r²SCAN run on La2Pd3Ga7 [P-6m2] finished: magnetic moment = 0.00 μB per atom
HSE06 run on Gd12Al17Si3O45N3 [P1, no. 1] finished: theoretical band gap = 4.66 eV